Calculated properties

diffusion of Ga along the fcc Au Σ5 (310)[001] symmetric tilt GB by r2SCAN (remark: this method missed its lab check) → segregation energy, E_seg, with respect to the most stable bulk site in Au (negative for attraction) -0.56 eV